{"formula": "bilayer of GaSe-type Ga2SeTe (Se-Ga-Ga-Te from the bottom) on GaSe-type Ga2SeTe (Te-Ga-Ga-Se from the bottom) sliding from AbbA BaaB to AbbA CbbC stacking", "case": "site letters run upward through the stack, cations lowercase and anions uppercase", "xc": "rev-vdW-DF2", "remark": "not checked against measurements", "cell parameter a (kept at the isolated-layer value) [Å]": 3.945}
{"formula": "bilayer of SnSSe (S-Sn-Se from the bottom) on GaSe sliding from AbbA BaC to AbbA CbA stacking", "case": "sites labeled bottom to top, uppercase for anions and lowercase for cations, strained to the same lattice parameter", "xc": "r2SCAN+rVV10", "remark": "not checked against measurements", "unit cell length a [Å]": 3.744, "biaxial strain in the GaSe layer [%]": -0.19, "biaxial strain in the SnSSe layer (S-Sn-Se from the bottom) [%]": 0.21, "absolute electrostatic potential step across an isolated SnSSe layer on this lattice [V]": 0.302, "change in the electrostatic potential jump, upper minus lower vacuum [mV]": -2.9, "magnitude of ΔP_2D/2 on switching (out-of-plane dipole per unit area) [pC/m]": 0.013}